When Ce-doped monoclinic (P21/c) ZrO$_2$ with 12.5% of the cation sites substituted, the dopants filling adjacent cation planes in turn, normal to the polar phase's c axis (unstrained Zr$_{28}$Ce$_4$O$_{64}$ supercell) is calculated with r²SCAN, the tr(ε^S)/3 (static, relative) is 21.9, the lowest principal low-frequency permittivity at constant strain, electronic plus ionic is 18.5, the intermediate principal static dielectric constant at constant strain is 22.7 and the highest principal static relative permittivity at constant strain is 24.4.
When the Li$_{\mathrm{i}}$ defect in cubic La$_2$O$_3$ (space group No. 206) is calculated with DD-RSH-CAM (remark: r2SCAN misplaces the host's 4f levels; a lower state may be missing; a less sure level; may be too shallow; the host's gap may be too wide; this method missed its lab check), the trap level E$_t$ − E$_v$ (0/+) is 5.32 eV and the trap depth E$_c$ − E$_t$ (0/+) is 0.89 eV.
We ran r2SCAN+rVV10 on HfO$_2$ in the tetragonal P42/nmc structure with Y replacing 6.25% of the cations and F replacing 3.12% of the anions (no applied stress, one SQS realization with cell contents Hf$_{30}$Y$_2$O$_{62}$F$_2$) (remark: the tetragonal cell is distorted, and is tetragonal only on average; the atoms moved further after the cell was relaxed, which leaves some stress) and found that its Y effective coordination number is 7.5, its average bond length of Y is 2.300 angstrom, its Hf effective coordination number is 6.6, its average bond length of Hf is 2.129 angstrom, its O effective coordination number is 3.3 and its average bond length of O is 2.136 angstrom.
When a Zn atom (bonded to 4 O; 2.51 Å from the defect) at an O vacancy (charge +2; the missing O was bonded to 1 In and 3 Zn; nearest metals Zn at 2.2 Å, In at 2.3 Å, Zn at 2.5 Å, Zn at 2.5 Å and Zn at 3.4 Å) in amorphous phase of In-Ga-Zn-O with 3:1:2 cation stoichiometry is calculated with HSE06 on r2SCAN geometries (remark: such values missed their lab check; a learned potential made the glass), the ⁶⁷Zn NQCC (C_Q) is 35.6 MHz.
When the Nb$_{\mathrm{Ga}}$ defect in ZnInGaO$_4$ (space group No. 160) (ordered model, q = +2, n$_{def}$ = 1×10²⁰ cm⁻³, without phonon-carrier scattering) is calculated with r2SCAN + T-matrix and Boltzmann transport (remark: this method missed its lab check on dopants that give free carriers; the defect's scattering is probably a little low; the real, disordered material conducts heat much less well), the average rate of phonon scattering by defects at 0.5 THz from bond-stiffness changes alone is 0.0099 ns⁻¹, the average rate of phonon scattering by defects at 1 THz from bond-stiffness changes alone is 0.15 ns⁻¹, the average rate of phonon scattering by defects at 1.5 THz from bond-stiffness changes alone is 0.76 ns⁻¹, the average rate of phonon scattering by defects at 2 THz from bond-stiffness changes alone is 2.8 ns⁻¹, the average rate of phonon scattering by defects at 3 THz from bond-stiffness changes alone is 44 ns⁻¹ and the average rate of phonon scattering by defects at 4 THz from bond-stiffness changes alone is 56 ns⁻¹.
We ran B3LYP-D4/C-PCM on the aqueous cleavage of the Si-O bond of SiF3-OAs(OH)2 (a cluster model of arsenic-doped oxide) by water (helped by H3PO4) (with 3 extra explicit water molecules and 1 M etchant, via an associative route) (remark: this method missed its lab check) and found that its Gibbs free energy rise ΔG (25 °C, between the two barrier-defining points of ωB97M-V) is 21.3 kJ mol⁻¹.
We ran HSE on the B$_{\mathrm{Si}}$-As$_{\mathrm{Si}}$ associate in α-quartz SiO$_2$ (charge -1, spin 1/2, about C1 symmetry, nucleus: B with 4 O at 1.45 to 1.49 Å, part of the defect, 2.9 Å from the atom with the most spin) (remark: this charge is never the stable one; in a test radical the isotropic part was over 25% off the all-electron value) and found that its smallest-magnitude ¹¹B A-tensor principal component is -3.81 MHz, its principal ¹¹B hyperfine coupling constant with the second-largest absolute value is -8.66 MHz, its ¹¹B principal hyperfine component A$_{zz}$ (largest in magnitude) is -9.86 MHz and its part of the ¹¹B hyperfine constant a$_{iso}$ due to core-electron spin polarization is 0.40 MHz.
We ran CCSD(T)//ωB97X-D3(BJ) on dissociative ionization of gaseous GeCl$_3$I into GeCl$_2$I + Cl⁺ + 2 e⁻ by electron impact (remark: not checked against measurements) and found that its 0 K thermochemical limit for the reaction is 16.61 eV.